Simulation summary

PET-OMat-S (machine-learned potential) run on tetragonal CuIn₂O₄ (I4₁/amd), neutral Li interstitial (Liᵢ), vs. pure elements, 28 atoms/cell finished: E_form = -2.63 eV
DFT-PBE run on orthorhombic Mg₂O₃Zn (Immm), neutral Zn-site vacancy (V_Zn), vs. pure elements, 30 atoms/cell finished: E_form = 4.54 eV
DFT (LDA) run on rhombohedral GeSb₂Te₄ (R3m), neutral Sb-site vacancy (V_Sb) (site 2 of 2), vs. pure elements, 28 atoms/cell (remark: doubtful: it includes the strain energy of another functional's geometry) finished: E_form = 1.35 eV
DFT (LDA) run on orthorhombic TeZn (Imm2), neutral Zn-site vacancy (V_Zn), -3% biaxial (110) strain, 32-atom supercell, Te-rich conditions (remark: doubtful: it includes the strain energy of another functional's geometry) finished: E_form = 1.49 eV
PBEsol+D3(BJ) run on gahnite (Al₂O₄Zn), neutral Zn-site vacancy (V_Zn), vs. pure elements, 28 atoms/cell (remark: doubtful: it includes the strain energy of another functional's geometry) finished: E_form = 7.13 eV
r2SCAN+rVV10 run on trigonal ordered MoS₁.₅Te₀.₅ (P3m1), neutral S-site vacancy (V_S) (site 1 of 3), vs. pure elements, 24 atoms/cell finished: E_form = 3.50 eV
r2SCAN+D3(BJ) run on triclinic Bi₂Sb₄Te₉ (P1), neutral Te-site vacancy (V_Te) (site 1 of 9), vs. pure elements, 30 atoms/cell finished: E_form = 1.57 eV
DFT (LDA) run on orthorhombic ordered Mg₀.₅Zn₀.₅F₂ (Cmmm), neutral H interstitial (Hᵢ), in-plane biaxial strain of -2%, (001)-oriented ({001} in the tetragonal setting), supercell size 24 atoms, elemental reference states finished: E_form = 2.51 eV